Calculated properties

polar orthorhombic (Pca21) HfO2 with Zn on 9.38% of the cation sites and compensating vacancies on 4.69% of the O sites (unstressed, one Hf29Zn3O61 SQS, uniform polarization inversion, polar → tetragonal → reversed polar) was studied in r2SCAN+rVV10 (remark: not checked against measurements; the tetragonal structure is distorted; the reversed state isn't stable), where its activation energy to reach the tetragonal phase equals 20.8 meV per formula unit.
The reaction Ti-O + H2O → Ti-OH + H-O of one molecule with one Ti-O bond in SrTiO3 glass (at a representative 1.87 Å Ti–O bond, attacked Ti coordinated by 4 O, leaving O by 2 Ti and 2 Sr at 89°, 91° and 136° to the bond) was studied in r2SCAN on r2SCAN+rVV10 geometries (remark: not checked against measurements; a learned potential made the glass; other bonds change too; the search is unsure in glasses with a metal), where its pre-reactive complex energy relative to the separated reactants (free molecule and empty glass) equals 0.25 eV.
One Ne atom in HfO2 glass (at the migration bottleneck of one glass model, inside a ring with 4 Hf and 4 O members, centred 1.47 Å from the nearest atom before gas insertion, tightest contact 2.12 Å from guest Ne to host O) was studied in r2SCAN+rVV10 (remark: not checked against measurements; a learned potential made the glass; bonds of the glass change), where its ETS − E_gas for permeation (TS: highest point of the easiest path through the glass, gas: free-gas reference state) equals 2.88 eV, its diffusion barrier (highest point on the lowest-barrier path through the glass, relative to the lowest-energy site) equals 2.84 eV and its permeation-barrier zero-point correction ΔE_ZPE equals 0.05 eV.
Within r2SCAN on r2SCAN+rVV10 geometries, a C atom (bonded to H and 2 C) of intact adsorbed pyrrole on bare, unpassivated (0001) surface of the α polymorph of Al2O3 (adsorbate coverage of 0.73 per nm²) is found to have a Bader charge on C in the ground state of 0.05 e, a C Bader charge (core-hole state, incl. hole charge) of -1.21 e and an adsorbate Bader electron gain in the core-hole state (overstates charge transfer) of 0.10.
Within transition-state theory on r2SCAN+rVV10, the reaction SiH3(nBu) → SiH2(nBu)* + H* (SiH3(nBu) = butylsilane) on bare Cu(111) slab (in-plane cell area 0.88 nm², pressure of the gas 10 Pa) (remark: this method missed its lab check on sticking probabilities; no saddle was found) is found to have a log10 of the reactive sticking coefficient at 250 °C of 0.0.
the coincidence interface of Cu(111) with W(110) (CSL-type match of 10:8 surface cells, in-plane rotation 5.3°, W strain -0.3% and -2.3%) was studied in r2SCAN+rVV10 (remark: the same calculation in r2SCAN missed its lab check; an idealized interface), where its work of adhesion equals 4.44 J/m^2.
Within HSE06 (relaxed in HSE06), Cl on O's site in amorphous InGaZnO4 of low density (4.75 g/cm³) (at an O site originally bonded to Ga at 1.80 Å, Zn at 1.91 Å, Zn at 2.10 Å) (remark: a learned potential made the glass; not checked against measurements; one site in one model) is found to have a reaction energy Er for occupying the vacant O site from ½Cl2 (charge state going from 0 to +1, electron chemical potential at the CBM, negative if downhill) of -2.00 eV and a reaction energy Er for occupying the vacant O site from ½Cl2 (charge state going from +2 to +1, electron chemical potential at the CBM, negative if downhill) of -4.10 eV.
Within ωB97M-V/SMD//B3LYP-D4 with 12 explicit outer waters, the aqueous half-reaction [Co(OH)3(H2O)3] + H⁺ + e⁻ ⇌ [Co(OH)2(H2O)4] (remark: the method's mean absolute error on like measurements is 0.19 V) is found to have a standard redox potential (vs. SHE) of 1.55 V.
Within r²SCAN, Mo self-diffusion along the Σ5 (310)[001] symmetric tilt grain boundary in bcc Mo (remark: this method missed its lab check) is found to have a [001] diffusion activation energy, migration plus any defect formation of 2.21 eV, a [1-30] diffusion activation energy, migration plus any defect formation of 3.18 eV and an activation energy in the easiest direction minus the bulk value of -2.21 eV.
Within r2SCAN+rVV10, the etch step *Si + *NH2 + HCl(g) → *Si-Cl + NH3(g) (HCl turning NH2 into NH3; once the site has reacted with 2 HCl) on bare β-Si3N4(0001) (1.50 nm² cell) (remark: the surface is metastable, as it has a lower form) is found to have a newly formed Si–Cl bond distance in the product state of 2.02 Å.
the reaction C2H6* → C2H5* + H* on Ru(10-11) was studied in r2SCAN+rVV10//rev-vdW-DF2 (remark: the same calculation in rev-vdW-DF2 missed its lab check), where its activation energy (Ea) relative to the adsorbed reactant state equals 0.50 eV and its transition-state energy relative to the gas-phase reactant equals 0.02 eV.
Within RPBE on r2SCAN geometries, Ni impurity in ZrB2 [P6/mmm] (chemical potentials bounded by the elemental phases or spontaneous vacancy formation, competing compounds not considered) (remark: not checked against measurements; may not be converged with the cell's size; this route is in doubt) is found to have an equilibrium activation energy for diffusion by the interstitial mechanism, relative to its most stable site (Zr-rich limit) of 6.83 eV and an equilibrium activation energy for diffusion by the interstitial mechanism, relative to its most stable site (B-rich limit) of 6.00 eV.
Within RPBE//r2SCAN+rVV10, the reaction O-GaMe2* + H → O-GaMe(CH2)* + H2 (hydrogen abstraction by a radical; following O-H* + GaMe3 → O-GaMe2* + CH4; the grafted Ga is bonded to one O and one OH of the surface) on (101) face of α-cristobalite (SiO2) bearing 4.9 single silanols (≡Si–OH) per square nanometre (1.63 nm² supercell) (remark: not checked against measurements) is found to have an activation energy Ea measured from the adsorbed state of 0.24 eV, a ΔETS (vs. separated reactants) of 0.28 eV, a reverse barrier (from an intermediate) of 0.37 eV and an overall activation energy (maximum energy increase from any state to any later state, including desorption) of 0.28 eV.
Within r²SCAN, Ni-substituting Ag at the [001] symmetric tilt Σ5 (310) grain boundary in CsCl-type NiAl (1 solute atom per 0.78 nm²) (remark: not checked against measurements) is found to have an energy change on moving the solute from a substitutional site in bulk NiAl to the most stable segregation site of -0.82 eV.
N_O in amorphous In-Zn oxide (In:Zn = 1:5) (O site, originally CN = 4 with r(Zn–O) = 2.08, 2.08 Å and r(In–O) = 2.20, 2.31 Å) was studied in DD-PBE0 (remark: a learned potential made the glass; not checked against measurements, and a related check on crystals missed; one site in one model), where its charge-state transition level (−1/+1) under the CBM equals 1.04 eV and its charge-state transition level (−1/+1) referenced to the VBM equals 1.77 eV.
Within HISS, F_O in amorphous In-Ga oxide (In:Ga = 1:5) (on a threefold O site with Ga neighbors at 1.85, 1.90 and 1.91 Å in the pristine host, Fermi energy at the conduction band edge, with respect to ½F2 and ½O2) (remark: a learned potential made the glass; not checked against measurements; one site in one model) is found to have an E^f (q = +1) of 1.16 eV and an E^f (q = -1) of 0.44 eV.
The step along [001] on the (110) surface of MoSi2 (C11b structure, unreconstructed, one layer high, from the vicinal (210) surface with terraces 6.8 Å wide) was studied in LDA on rescaled PBEsol geometries (remark: such dipoles came out smaller than the few measured ones), where its step dipole per period along the edge (positive values lower the work function) equals -0.571 D.
Within ωB97X-D3(BJ), an intermediate of the gas-phase ligand exchange Cu(Me-amd) + AlH3 → CuH + AlH2(Me-amd) (singlet, with both the old and the new bonds; Me-amd: N,N'-dimethylacetamidinate) is found to have a S − ΣS(free reactants) at 298 K, 1 bar of -170.6 J/(mol K), a d(Cu–Al) of the additional bond between the reactants of 2.44 Å, a MBO(Cu–Al) for the additional bond between reactants 1 and 2 of 0.43 and a Hirshfeld group charge Q of the atoms originating from the first reactant of 0.26 e.
The mean line of the regular N atoms inside the amorphous Si2N2O in a stack of Si2N2O on (001) silicon was studied in HSE06 ΔSCF (remark: one small model of the interface), where its EB(N 1s) relative to the Si VBM, calibrated with one experimental line equals 397.24 eV.
Within r2SCAN+rVV10, the reaction B-C + HF → B-F + H-C of one molecule with one B-C bond in amorphous Si28B24N54C8H10 cell representing SiBCN with 8 at.% H (at one 1.59 Å bond picked for a low transition state, with the attacked B bonded to 2 N and 1 C, and the leaving C to 3 B and 1 Si at angles of 99°, 116° and 126° to the bond, in the product) (remark: the glass is a bond-switching model) is found to have an atoms-in-molecules (AIM) charge on the B undergoing attack of 2.35 e, a net Bader charge on the departing C of -2.04 e, a q_Bader(F of the molecule) of -0.87 e and an AIM charge on the hydrogen atom being transferred of 0.00 e.
monoclinic P21/c ZrO2 with 3.12% cation-site Ca doping and 1.56% of O sites vacant for charge compensation (cell and ions relaxed to zero stress, single Zr31CaO63 SQS cell) was studied in LDA, where its orientationally averaged static dielectric constant, clamped cell equals 19.2, its minimum principal value of the static relative permittivity tensor at fixed strain equals 15.9, its second-largest principal static permittivity at constant strain equals 20.1 and its highest principal component of the static clamped-strain permittivity equals 21.7.
gaseous [Sn(OMe)2]2 was studied in PBE0-D3(BJ), where its shortest Sn–O bond distance between the central atom and a ligand equals 1.990 Å, its longest center-to-ligand Sn-O distance equals 2.179 Å, its IAO charge on the central Sn equals 0.95 e, its QTAIM charge on the central Sn equals 1.38 e and its central atom–central atom distance equals 3.500 Å.
Within PBEsol on HSE06 geometries, an interstitial scandium atom in Si (charge +1, spin 1, about C3v symmetry, nucleus: Si with 4 Si at 2.35 to 2.48 Å and 1 Sc at 2.77 Å, 2.77 Å from the atom with the most spin, mean of 3 alike) (remark: the ground state is unsure) is found to have a net spin within the atom's Voronoi cell of 0.062 electrons.
Within PBEsol on r2SCAN+rVV10 geometries, Si on the Hf sublattice at the 180° domain boundary on (010) in polar orthorhombic HfO2 (Pca2_1, No. 29) (tetragonal order parameter of equal sign on both sides, polar layers in registry, charge q = 0, defect at (0, 0, 0) referred to the nonpolar parent cell, 53 Å² of wall per defect) (remark: not checked against measurements; the wall slides freely from some places; the wall is held partway through a step, so it depends on the defects' spacing) is found to have a defect–domain-wall binding energy (positive = attractive) of 0.774 eV.